Relaxed structures from a DFT study of Hf on La's site next to a vacancy of O in La2O3 (P-3m1); on the O site with 4 La at a mean 2.39 Å

They can include metastable forms, forms that only their symmetry keeps from distorting, and reference structures, such as a clean host or a free molecule. Many lattices were held, and may come from another functional. Learned potentials proposed many of the starting structures, and made any amorphous part.

A supercell with the defect (1 Hf, 47 La and 71 O atoms, charge -2, net moment 3 μB), relaxed in HSE06:
119
Lattice="0 13.6321 0 11.8057 -6.816 0 0 -6.816 -12.254" pbc="T T T"
O 4.207 -6.979 -12.171
O 1.971 -3.077 -12.171
O 11.53 -0.164 -12.17
La 0.004 -4.546 -10.818
La 3.926 -4.545 -10.813
La 1.967 5.69 -10.809
La 9.845 -7.955 -10.734
La 5.897 -7.947 -10.734
La 7.863 -4.552 -10.738
La 11.798 -4.531 -10.729
La 1.966 -1.143 -10.725
La 5.894 -1.136 -10.732
La 9.84 -1.132 -10.735
La 3.941 2.286 -10.728
La 7.876 2.265 -10.739
O 1.966 -5.671 -10.177
O 7.899 -9.113 -10.089
O 11.782 -9.101 -10.067
O 9.838 -5.675 -10.086
O 5.902 -5.649 -10.078
O 3.958 -2.283 -10.064
O 7.837 -2.298 -10.089
O 5.901 1.142 -10.084
O 1.967 1.182 -10.106
O 9.835 1.165 -10.08
O 0.017 4.526 -10.066
O 3.916 4.527 -10.063
O 0.005 -4.564 -8.352
O 1.965 5.707 -8.359
O 5.914 -7.935 -8.284
O 9.83 -7.949 -8.312
O 3.926 -4.564 -8.346
O 7.858 -4.549 -8.302
O 11.803 -4.546 -8.276
O 1.965 -1.129 -8.26
O 5.909 -1.131 -8.311
O 9.824 -1.12 -8.285
O 3.935 2.27 -8.273
O 7.882 2.268 -8.302
La 5.885 -5.664 -7.656
La 9.854 1.151 -7.657
La 1.965 7.962 -7.675
La 11.794 -9.111 -7.648
La 9.83 -5.684 -7.628
La 3.945 -2.291 -7.645
La 7.869 -2.28 -7.64
La 1.966 1.143 -7.628
La 5.91 1.135 -7.627
La 7.869 4.536 -7.639
La 0.015 4.563 -7.647
La 3.917 4.564 -7.646
O 1.963 -3.521 -6.189
O 5.842 -3.408 -6.156
O 9.753 -3.377 -6.166
O 5.988 3.439 -6.169
O 9.9 3.408 -6.154
O 1.961 3.529 -6.177
O 7.924 -6.785 -6.106
O 11.716 -6.848 -6.144
O 4.021 -0.038 -6.146
O 7.818 0.032 -6.104
O 0.006 6.787 -6.136
O 3.924 6.784 -6.134
La 9.903 -7.908 -4.597
La 3.912 -4.538 -4.599
La 7.889 -4.544 -4.596
La 9.829 -1.155 -4.603
La 5.835 -1.093 -4.596
La 1.966 -0.998 -4.622
La 0.104 2.217 -4.62
La 3.828 2.215 -4.619
La 7.851 2.271 -4.597
La 1.967 5.621 -4.598
La 5.909 5.66 -4.604
La 0.021 9.096 -4.599
O 7.853 -2.272 -3.964
O 9.841 1.135 -3.959
O 7.887 4.544 -3.965
O 5.898 7.95 -3.962
O 9.864 -5.615 -3.921
O 3.863 -2.283 -3.936
O 11.76 -2.314 -3.935
O 5.873 1.201 -3.923
O 3.978 4.499 -3.939
O 1.966 7.944 -3.944
O 0.069 11.351 -3.935
O 7.879 -4.555 -2.154
O 5.934 -1.153 -2.2
O 9.842 -1.142 -2.164
O 7.859 2.26 -2.156
O 11.804 2.288 -2.152
O 1.967 5.724 -2.199
O 5.895 5.674 -2.168
O 9.804 5.663 -2.199
O 3.935 9.101 -2.156
O 1.968 -0.881 -1.955
Hf 1.966 1.141 -1.969
O 0.215 2.153 -1.936
O 3.719 2.151 -1.943
La 9.881 -5.719 -1.509
La 7.883 -2.283 -1.527
La 3.945 -2.216 -1.514
La 5.858 1.098 -1.507
La 9.84 1.135 -1.521
La 0.054 4.536 -1.515
La 3.88 4.533 -1.513
La 7.854 4.532 -1.527
La 11.795 4.603 -1.513
La 5.898 7.949 -1.522
La 1.967 7.974 -1.516
O 5.896 -3.405 -0.005
O 9.88 -3.428 -0.025
O 7.866 -0.002 -0.003
O 11.798 -0.008 -0.008
O 5.855 3.386 -0.033
O 9.838 3.41 -0.006
O 3.943 6.809 -0.011
O 7.869 6.811 -0.003
O 1.97 10.292 -0.031

A supercell with the defect (1 Hf, 47 La and 71 O atoms, charge -2, net moment 1 μB), relaxed in HSE06:
119
Lattice="0 13.6321 0 11.8057 -6.816 0 0 -6.816 -12.254" pbc="T T T"
O 4.213 -6.98 -12.175
O 1.969 -3.065 -12.178
O 11.528 -0.165 -12.175
La 0.006 -4.54 -10.815
La 3.93 -4.541 -10.814
La 1.967 5.698 -10.811
La 9.844 -7.953 -10.736
La 5.899 -7.947 -10.737
La 7.864 -4.554 -10.739
La 11.798 -4.527 -10.729
La 1.968 -1.137 -10.728
La 5.897 -1.138 -10.735
La 9.841 -1.13 -10.737
La 3.942 2.287 -10.73
La 7.877 2.262 -10.739
O 1.968 -5.664 -10.171
O 7.901 -9.116 -10.092
O 11.783 -9.096 -10.068
O 9.84 -5.674 -10.088
O 5.904 -5.649 -10.079
O 3.958 -2.28 -10.067
O 7.841 -2.3 -10.092
O 5.901 1.142 -10.088
O 1.967 1.188 -10.108
O 9.838 1.169 -10.08
O 0.02 4.53 -10.066
O 3.915 4.529 -10.068
O 1.968 5.716 -8.362
O 5.915 -7.935 -8.286
O 9.825 -7.949 -8.318
O 0.006 -4.559 -8.347
O 3.93 -4.56 -8.346
O 7.858 -4.55 -8.302
O 11.803 -4.542 -8.275
O 1.968 -1.123 -8.262
O 5.916 -1.133 -8.318
O 9.826 -1.117 -8.285
O 3.937 2.272 -8.276
O 7.882 2.266 -8.302
La 5.886 -5.665 -7.658
La 9.856 1.153 -7.658
La 1.968 7.968 -7.678
La 11.794 -9.101 -7.648
La 9.832 -5.684 -7.629
La 3.946 -2.285 -7.648
La 7.872 -2.281 -7.643
La 1.967 1.147 -7.628
La 5.908 1.132 -7.629
La 7.869 4.535 -7.643
La 0.019 4.567 -7.649
La 3.916 4.566 -7.65
O 11.704 -6.856 -6.158
O 1.968 -3.506 -6.188
O 9.755 -3.377 -6.166
O 4.036 -0.042 -6.157
O 5.983 3.437 -6.166
O 9.895 3.413 -6.151
O 1.968 3.544 -6.187
O 7.922 -6.787 -6.104
O 5.846 -3.403 -6.148
O 7.816 0.029 -6.101
O 0.008 6.79 -6.135
O 3.928 6.788 -6.133
La 9.897 -7.912 -4.6
La 3.916 -4.532 -4.601
La 7.891 -4.544 -4.598
La 9.832 -1.154 -4.605
La 5.845 -1.096 -4.6
La 1.968 -1.006 -4.626
La 0.099 2.222 -4.624
La 3.838 2.223 -4.624
La 7.849 2.271 -4.598
La 1.968 5.631 -4.603
La 5.908 5.662 -4.605
La 0.02 9.1 -4.602
O 7.859 -2.274 -3.964
O 9.841 1.136 -3.963
O 7.882 4.542 -3.965
O 1.968 7.953 -3.95
O 5.899 7.952 -3.962
O 9.87 -5.616 -3.925
O 3.864 -2.275 -3.938
O 11.766 -2.315 -3.941
O 5.87 1.2 -3.924
O 3.976 4.501 -3.939
O 0.07 11.357 -3.939
O 7.881 -4.557 -2.157
O 5.938 -1.153 -2.203
O 9.847 -1.14 -2.168
O 7.859 2.259 -2.157
O 11.803 2.29 -2.161
O 1.967 5.731 -2.206
O 5.895 5.677 -2.167
O 9.802 5.662 -2.204
O 3.937 9.106 -2.159
O 1.969 -0.88 -1.961
Hf 1.967 1.143 -1.969
O 0.215 2.155 -1.946
O 3.72 2.156 -1.948
La 9.883 -5.719 -1.511
La 7.887 -2.283 -1.528
La 3.946 -2.212 -1.515
La 5.856 1.097 -1.51
La 9.843 1.136 -1.525
La 0.058 4.537 -1.517
La 3.877 4.537 -1.516
La 7.854 4.532 -1.529
La 11.796 4.605 -1.515
La 1.967 7.979 -1.519
La 5.898 7.952 -1.524
O 5.9 -3.405 -0.009
O 9.885 -3.429 -0.031
O 7.87 -0.005 -0.002
O 11.801 -0.001 -0.015
O 5.856 3.387 -0.029
O 9.842 3.412 -0.01
O 3.938 6.815 -0.012
O 7.873 6.812 -0.002
O 1.966 10.295 -0.038
